DFT results

ordered Ta0.75Nb0.25C (space group Cmmm), Pb substituting for Ta (site 2 of 2), on 1 of 12 sublattice sites; r2SCAN+SOC (remark: doubtful: it includes the strain energy of another functional's geometry); substitution energy 8.21 eV
AgIn(100) slab (space group C2/m), 7.2 Å thick film; PBE; surface energy 0.48 J/m2
awaruite (FeNi3), (111) surface plane, 4.0 Å thick film; EAM (force field); surface energy 1.74 J/m2
hexagonal antiperovskite Ba3NSb(11-20) slab, 15.2 Å thick film; RPBE; electron affinity 0.46 eV
Nb3Se2S4 (space group P1), sheet, 2-layer stack; PBE; work function 5.90 eV
AsPS3 (space group P21/c), sheet, 2 layers; PBE+D3(BJ); mean distance to the nearest neighbour 2.169 Å; height between the outermost atoms 7.584 Å; mean spacing of the layers 4.730 Å
ordered In0.5Ga0.5AlO3 (space group R3), Sn substituting for Al (site 2 of 2), on 1 of 8 sublattice sites; PBE; theoretical widest gap near the Fermi level 2.652 eV; theoretical gap between filled and empty levels 0.000 eV
CaCl2(110) slab (space group Fm-3m), 4.7 Å thick film; rev-vdW-DF2; electron affinity 2.25 eV
InSn (space group Pm-3m); r2SCAN; density 7.255 g/cm³; mean distance to the nearest neighbour 3.262 Å; mean distance from In to its 8 nearest neighbours 3.262 Å; mean distance from Sn to its 8 nearest neighbours 3.262 Å
MnBi2Te4 (space group R-3m), sheet, 2-layer stack; TPSS; largest spin moment on one atom 4.188 μB
Ti5CN4 (space group Immm); SevenNet-0 (machine-learned potential); volume 9.7 Å³/atom
CoPtGeSi (space group P21); PBEsol; formation energy -0.36 eV/atom
LiMg3Ag4 (space group Im-3m), neutral Ag-on-Mg antisite, 32-atom cell; PBE; mean outward shift of the defect site's first shell of neighbours 0.020 Å; largest shift of a host atom 0.043 Å
BaMgGe(100) slab (space group P4/nmm), 9.3 Å thick film; PBEsol; work function 2.61 eV
CeS, (110) film, roughly 10 angstroms thick; PBE; lattice constant a 4.022 Å; lattice constant b 5.687 Å; mean distance to the nearest neighbour 2.802 Å; height between the outermost atoms 8.160 Å
ordered Ga0.625Al0.375Se (space group P3m1), Sn substituting for Al (site 3 of 3), on 1 of 9 sublattice sites; PBE+D3(BJ); lattice constant a 3.773 Å; lattice constant c 32.08 Å; mean distance from the doped site to its 4 nearest neighbours 2.700 Å; change in volume per atom 0.463 %